Within r2SCAN+rVV10, C14H8N4S6 (P-1) is found to have an effective mass of electrons of 4.60 m_0.
Ga4SnTe7 (Pc) was studied in r2SCAN+rVV10, where its effective mass of electrons equals 0.40 m_0.